Simulation summary

We ran DFT (r2SCAN) on intermetallic Ca₂Pt₇Al₁₂ (space group P6̄, no. 174) and found that its ⟨q_Bader⟩(Ca) is 1.43 e, its ⟨q_Bader⟩(Pt) is -3.63 e and its ⟨q_Bader⟩(Al) is 1.88 e.
When intermetallic HfSn (space group P2₁3, no. 198) is calculated with DFT (r2SCAN), the mean atoms-in-molecules (AIM) basin volume for Hf is 17.6 Å³ and the mean atoms-in-molecules (AIM) basin volume for Sn is 27.3 Å³.
We ran hybrid DFT (HSE06) on BaMn₂CmO₆ (space group P4/mmm, no. 123) and found that its magnitude of the largest Cm magnetic moment within an atomic sphere is 6.67 Bohr magnetons and its magnitude of the largest Mn magnetic moment within atomic spheres is 3.12 Bohr magnetons.
We ran DFT (r2SCAN) on Cs2PbPdF6 (space group Fm-3m) and found that its minimum palladium–fluorine bond distance d_min is 2.19 Å, its minimum lead–fluorine bond distance d_min is 2.41 Å and its minimum cesium–fluorine bond distance d_min is 3.25 Å.
When silver tin chloride (Ag₂SnCl₆) (space group R3̄, no. 148) is calculated with r²SCAN+rVV10 shifted to the HSE06 gap, the threshold energy for direct absorption of 1 per micrometer is 3.46 eV, the computed E_onset − Eg is 0.23 eV, the threshold energy for direct absorption of 10 per micrometer is 4.64 eV, the coefficient of direct absorption for 589 nm light is 0.00 per μm and the ideal solar conversion efficiency of a 0.5 micron thick PV cell without phonon-assisted absorption is 1.4 %.
We ran r²SCAN+U on MnSc₂TeO₈ (space group Cmmm, no. 65) and found that its modulus of rigidity (G) is 99.0 GPa, its Young's modulus is 253 GPa, its Poisson coefficient is 0.28, its D_calc is 4.92 g/cm3, its bulk modulus of elasticity is 182 GPa and its universal anisotropy factor AU is 2.0.
We ran hybrid DFT (HSE06) on EuCr₂(P₂O₇)₂ (space group P1̄, no. 2) and found that its computed energy gap is 1.92 eV.
We ran r²SCAN+rVV10 on lanthanum bismuth selenide (La₃Bi₂Se) (space group P3̄m1, no. 164) and found that its unscreened Drude plasma energy is 2.79 eV, its minimum unscreened plasma energy over polarizations is 2.15 eV, its lowest plasmon frequency is 11.20 eV, its solar absorptance of an opaque sample is 64 %, its daylight transmission at 10 nm thickness is 40 % and its width of the energy range where the principal components of Re ε differ in sign is 0.00 eV.
When intermetallic Ca₂Co₁₇ (space group R3̄m, no. 166) is calculated with DFT (r2SCAN), the volume per atom is 12.7 Å³/atom.
We ran r²SCAN+rVV10 on rubidium silver chloride (Rb₄AgCl₆) (space group P4/mnc, no. 128) and found that its ⟨q_Bader⟩(Rb) is 0.85 e, its ⟨q_Bader⟩(Ag) is 0.81 e and its ⟨q_Bader⟩(Cl) is -0.70 e.
We ran r²SCAN+rVV10 on Sr3SiAs4 (space group Pnma) and found that its Si 3p electron count per atom (filled states) is 2.5, its As 4s electron count per atom (filled states) is 1.7, its centroid of the occupied As 4s PDOS (E_VBM = 0) is -10.07 eV, its As 4p electron count per atom (filled states) is 4.2 and its centroid of the occupied As 4p PDOS (E_VBM = 0) is -2.00 eV.
When CrF₃·9H₂O (space group R3, no. 146) is calculated with r²SCAN+U+rVV10, the mean atoms-in-molecules (AIM) basin volume for Cr is 7.6 Å³, the mean atoms-in-molecules (AIM) basin volume for O is 18.2 Å³, the mean atoms-in-molecules (AIM) basin volume for H is 1.5 Å³ and the mean atoms-in-molecules (AIM) basin volume for F is 17.3 Å³.